Simulation summary

Within DFT-r2SCAN, VW3Mo4 (space group No. 47) is found to have a mean Bader basin volume (V) of 10.8 Å³, a mean Bader basin volume (W) of 16.6 Å³ and a mean Bader basin volume (Mo) of 15.7 Å³.
Within DFT-r2SCAN, ScMg2Sb (space group No. 123) is found to have a states at the Fermi level per eV per atom of its element (Sc 3d) of 1.24, a states at the Fermi level per eV per atom of its element (Sb 5s) of 0.041 and a states at the Fermi level per eV per atom of its element (Sb 5p) of 0.14.
Pd3Bi4 (space group No. 12) was studied in DFT-r2SCAN, where its states at the Fermi level per eV per atom of its element (Pd 4d) equals 0.22, its states at the Fermi level per eV per atom of its element (Bi 6s) equals 0.046 and its states at the Fermi level per eV per atom of its element (Bi 6p) equals 0.41.
Zn3FeO4 (space group No. 38) was studied in r²SCAN+U, where its log moment slope with log volume equals 0.09 and its hydrostatic bulk modulus equals 144 GPa.
K2SrNp2O7 (space group I4/mmm) was studied in r²SCAN+U, where its largest spin moment within a sphere equals 1.73 μB, its mean spin splitting in the top 1 eV of filled states equals 0.023 eV, its mean spin splitting in the bottom 1 eV of empty states equals 0.025 eV and its best other order less best altermagnet equals 0.0 meV per magnetic atom.
Within r²SCAN+rVV10, YSnBr5 (space group No. 11) is found to have a mean Bader charge (Y) of 2.08 e, a mean Bader charge (Sn) of 1.19 e and a mean Bader charge (Br) of -0.65 e.
Ca2Zn10Al (space group No. 58) was studied in DFT-r2SCAN, where its quadrupole coupling size (Al) equals 6.89 MHz and its highest NQR line (Al) equals 2.06 MHz.
MgRh6Al5 (space group Immm) was studied in DFT-r2SCAN, where its energy of formation equals -1.1 eV/atom.